DFT results

rearranged form of fluorinated rutile TiO2(110), with terminal F and bridging F, after replacing 5.2 O per nm² by 2 F each, removal of one surface atom as TiF4(g), 1.15 nm² cell
functional: RPBE//r2SCAN+rVV10
remark: not checked against measurements; a rebuilt layer, which a real surface needn't reach; an upper bound; sensitive to the slab's thickness
ΔE_removal at the most favorable site found, with any ligands drawn from the surface: 0.51 eV

initially clean Al(100) after adsorption of 9.4 I atoms per nm², removal of one surface atom as AlI2(g), 1.27 nm² cell
functional: RPBE//r2SCAN+rVV10
remark: not checked against measurements; a rebuilt layer, which a real surface needn't reach; an upper bound
ΔE_removal at the most favorable site found, with any ligands drawn from the surface: 1.17 eV